Simulation summary

* VK2Cl3F (Immm), sulfur at the chlorine position (next to 1 V), on 1 of 15 sublattice sites: r2SCAN+D3(BJ)-ATM (remark: not the ground state; doubtful: it includes the strain energy of another functional's geometry) ΔE_sub 1.57 eV
* Ga3AlPAs3 (P3m1), (11-20) surface, 9.9 Å film: r2SCAN+D4 conduction band minimum below the vacuum level 3.82 eV
* CaZnSn (P63mc), (10-10) surface, 16.0 Å film: HSE06 (remark: doubtful: it includes the strain energy of another functional's geometry) γ_surf 1.21 J m⁻²
* ZrHfS2Se2, phosphorus at the selenium position (site 1 of 4) in a sheet, on 1 of 12 sublattice sites: r2SCAN calculated largest gap near EF 1.069 eV, calculated energy separation between the highest filled and lowest empty states 0.000 eV